DFT results

- SrAcAlO4 [Cmcm]: r²SCAN ΔE_f -3.41 eV per atom
- Sr₆PdPt [P312]: PBE ΔE_f -0.44 eV per atom